First-principles data

compound  symmetry  theory  conduction-band density-of-states effective mass [m₀]  effective density of states in the conduction band at 300 K [cm⁻³]  energy separation to the next conduction band of the same spin [eV]  effective mass of a hole (m*$_{h}$) [m₀]  m$_{h}$* (DOS) [m₀]  valence band effective density of states N$_{v}$ at 300 K [cm⁻³]
monoclinic sodium iron selenide NaFeSe$_{2}$  C2/c, monoclinic  DFT (r2SCAN)  5.5  3.3e+20  0.06  1.8  5.3  3e+20